Simulation summary

gaseous ZrCl2(NEt2)⁻, singlet, anion of: dichloro(diethylamido)zirconium by ωB97X-D3(BJ) => ZPE 3.818 eV
Na (single atom) / free-standing pristine 1L 1T-SnS2, at its adsorption site by r2SCAN+rVV10 => q_Bader(Na) 0.90 e, shortest Na-S distance 2.77 Å
underdense amorphous InGaZnO4 of density 4.75 g/cm³, O atom (bonded to 1 In, 1 Ga and 1 Zn at 1.79 to 2.21 Å), quenched structure 6, no defects by HSE06 on r2SCAN geometries (remark: such values missed their lab check; a learned potential made the glass) => ¹⁷O NMR quadrupolar coupling parameter C_Q 4.79 MHz
one germanium atom incorporated on the silicon sublattice in the outermost plane of the silicon-terminated (10-12) face of NbSi2 by BEEF-vdW on rescaled rev-vdW-DF2 geometries (remark: the same calculation in rev-vdW-DF2 missed its lab check on pure metals) => formation energy of substitutional Ge on the Si site (referenced to the elemental solids) -0.19 eV, E_segr from a like site at 4.1 Å depth to this site (negative if exothermic) -0.68 eV